First-principles data

GGA-PBEsol gives PbZnCu₂S₄ [#31] a volume of 20.2 Å³/atom.